At the PBE+U level, NiGaAlO4 (Imma) shows a largest spin moment on one atom of 1.810 μB.